Computed values

Within r²SCAN+rVV10, RbBaBi6 (Fm-3m) is found to have an atomic volume of 33.0 Å^3/atom.
Within r²SCAN, K5AgS2 (I4/mcm) is found to have an atomic volume of 36.3 Å^3/atom.
WCu3As4 (Cm) was studied in r²SCAN+rVV10, where its atomic volume equals 16.6 Å^3/atom.
Cr2InAs3 (P2_12_12) was studied in r²SCAN+rVV10, where its atomic volume equals 20.3 Å^3/atom.
Within r²SCAN+U, YCo(BO3)2 (C2) is found to have an atomic volume of 10.6 Å^3/atom.
AgVF7 (Imma) was studied in r²SCAN, where its atomic volume equals 15.6 Å^3/atom.
Within HSE06+D3, PdTe6O13 (P-1) (spin polarisation off) is found to have an atomic volume of 14.5 Å^3/atom.
Within r²SCAN, Li5CaF7 (Cmcm) is found to have an atomic volume of 9.2 Å^3/atom.
Fe2Co4AlGe (R-3m) was studied in r²SCAN, where its atomic volume equals 11.4 Å^3/atom.
Within r²SCAN+rVV10, WBi3 (Cmce) is found to have an atomic volume of 29.3 Å^3/atom.
Within r²SCAN, Mo5N4 (P-31m) is found to have an atomic volume of 11.3 Å^3/atom.
Li3NbTe4 (P-43m) was studied in r²SCAN+rVV10, where its atomic volume equals 34.6 Å^3/atom.